Simulation summary

## the reaction Hf(N(CH3)2)3N* → Hf(N(CH3)2)3* + N* on Hf/N-terminated HfN(100)
RPBE//rev-vdW-DF2 results
remark: the program warned about an electronic state
activation barrier from the adsorbed reactant: 3.21 eV

## surface reaction CH(ads) → C(ads) + H(ads) on Ir(111) with CH preadsorbed at a coverage of 7.8 nm⁻², in-plane cell area 1.03 nm²
r²SCAN+rVV10//rev-vdW-DF2 results
remark: the same calculation in rev-vdW-DF2 missed its lab check on clean surfaces' barriers
activation barrier from the adsorbed reactant: 1.27 eV
reverse activation barrier from the separately adsorbed products: 0.49 eV
energy of the transition state less that on the clean surface, both relative to the gas: 0.89 eV

## reaction Cu(dmap)* → Cu(CH3N(CH3)CH2C(CH3)O)* + H* on Cu(111), dmap: 1-dimethylamino-2-propoxide
RPBE//rev-vdW-DF2 results
remark: the barrier may be too low, as DFT didn't follow the whole path
activation barrier from the adsorbed reactant: 1.12 eV

## elementary step cyclo[CH₂CH₂CHCHCH]* → c-C5H6* + H* on the silicon-terminated CoSi₂(111) surface
optB88-vdW//rev-vdW-DF2 results
remark: the same calculation in rev-vdW-DF2 missed its lab check
activation barrier from the adsorbed reactant: 0.66 eV